DFT results

Q: What does GGA-PBEsol give for a (10-10) surface slab of Sr2Ag6Sn (thickness: approx. 10 Å, indexing: ordered cell, substitution: Au for outermost Ag)?
A: The mean distance to the closest neighbouring atom is 2.859 Å, the z_max − z_min of the atomic positions is 8.806 Å and the substituent–host NN distance in the slab is 2.750 Å.

Q: What does r²SCAN give for a (11-20)-oriented trigonal CoAg surface [No. 156] (8.1 Å thick film)?
A: The mean distance to the closest neighbouring atom is 2.489 Å, the film thickness t from the outermost nuclear positions is 7.258 Å and the shortest nearest-neighbor distance is 2.300 Å.

Task: estimate the r²SCAN result for a (110)-oriented tetragonal Cu4Si surface [No. 87] (11.9 Å thick film).
Answer: mean distance to the closest neighbouring atom 2.422 Å, film thickness t from the outermost nuclear positions 10.66 Å and shortest nearest-neighbor distance 2.346 Å

Q: What does r²SCAN give for a (100)-oriented tetragonal BaIrRhP2 surface [No. 119] (7.8 Å thick film)?
A: The mean distance to the closest neighbouring atom is 2.474 Å, the film thickness t from the outermost nuclear positions is 7.141 Å and the shortest nearest-neighbor distance is 2.223 Å.

Q: What does GGA-PBEsol give for the (110) surface of AgBi2F8 [C2/m] (10.5 Å film)?
A: The mean distance to the closest neighbouring atom is 2.167 Å, the film thickness t from the outermost nuclear positions is 10.56 Å and the shortest nearest-neighbor distance is 2.019 Å.

Q: What does GGA-PBEsol give for the (10-11) surface of MgFe6Ge4 [R-3m] (12.6 Å film)?
A: The mean distance to the closest neighbouring atom is 2.392 Å, the film thickness t from the outermost nuclear positions is 12.15 Å and the shortest nearest-neighbor distance is 2.275 Å.

Q: What does HSE give for a (0001)-oriented hexagonal beryllium oxide surface [No. 176] (6.9 Å thick film)?
A: The mean distance to the closest neighbouring atom is 1.547 Å, the film thickness t from the outermost nuclear positions is 5.460 Å and the shortest nearest-neighbor distance is 1.505 Å.

Task: estimate the GGA-PBEsol result for the (100) surface of V2AgO6 [P-1] (10.4 Å film).
Answer: mean distance to the closest neighbouring atom 1.736 Å, film thickness t from the outermost nuclear positions 8.963 Å and shortest nearest-neighbor distance 1.656 Å

Q: What does r²SCAN give for the (100) surface of Sr6InAl [I4/mmm] (8.6 Å film)?
A: The mean distance to the closest neighbouring atom is 3.623 Å, the film thickness t from the outermost nuclear positions is 6.052 Å and the shortest nearest-neighbor distance is 3.390 Å.

Q: What does r²SCAN give for the (10-10) surface of Ti3In3Al2 [P-62m] (12.8 Å film)?
A: The mean distance to the closest neighbouring atom is 2.768 Å, the film thickness t from the outermost nuclear positions is 11.15 Å and the shortest nearest-neighbor distance is 2.652 Å.

Task: estimate the r²SCAN result for a (010)-oriented orthorhombic Pd3Ag4 surface [No. 71] (7.9 Å thick film).
Answer: mean distance to the closest neighbouring atom 2.776 Å, film thickness t from the outermost nuclear positions 6.140 Å and shortest nearest-neighbor distance 2.717 Å

Q: What does r²SCAN give for a (101)-oriented tetragonal Ta3WMo2 surface [No. 123] (6.1 Å thick film)?
A: The mean distance to the closest neighbouring atom is 2.647 Å, the film thickness t from the outermost nuclear positions is 4.761 Å and the shortest nearest-neighbor distance is 2.625 Å.